First-principles data

* In4SbAs3Ge4S4 [R3m]: DFT-LDA calculated energy band gap 0.00 eV
* AlCo4Ti3 [P4/mmm]: DFT-LDA calculated energy band gap 0.00 eV
* AgAl3Mg4 [P4/mmm]: vdW-DF3-opt1 calculated energy band gap 0.00 eV
* CeOPPt [P4/nmm]: LDA (VWN) calculated energy band gap 0.00 eV
* Al3Hf2Ru [P63/mmc], +1.2% uniaxial strain along [11-20]: HSE06 hybrid DFT calculated energy band gap 0.00 eV
* Br5PSr4 [C2/m]: DD-r2SCANH calculated energy band gap 3.86 eV
* C2N4Si [Pn-3m], +1.2% biaxial strain in the (111) plane: GW (G0W0@HSE06) (remark: doubtful: the step to a band edge, which was taken from another method's bands, may not hold here) calculated energy band gap 6.80 eV
* GeHf2O8Si [Cmmm]: HSE06 hybrid DFT calculated energy band gap 3.35 eV
* C8H6S2 [P21/c], +0.75% uniaxial strain along [001]: SCAN calculated energy band gap 2.81 eV
* Ba4Hf3O10 [I4/mmm]: B1WC calculated energy band gap 4.99 eV
* As4B2In3Sb [Imm2], -3.6% uniaxial strain along [100], other dimensions held: DFT (PBEsol) calculated energy band gap 0.00 eV
* CrCs2F6Tl [Fm-3m]: DFT (PBEsol) calculated energy band gap 2.07 eV